DFT results

r2SCAN-L predicts that tetragonal Al$_4$SnSiTe$_2$ (I$\bar{4}$) (remark: doubtful) has a conduction-band effective mass of 0.30 mₑ. PBEsol+D3 gives tetragonal AgInI$_4$ (I$\bar{4}$) a conduction-band effective mass of 0.33 mₑ.